First-principles data

| Compound | Symmetry | System | Theory | Lowest optical phonon at the zone centre (negative if imaginary) [cm⁻¹] |
|---|---|---|---|---|
| orthorhombic InAl3P3Sb | Pmm2 | +3% (001) biaxial strain | DFT (LDA) | 64.46 |